DFT results

Within r2SCAN, monoclinic Cd2Hg3STe4 (010) in Cm, #8 (d_slab = 4.5 Å) is found to have a surface energy σ of 0.16 J m⁻².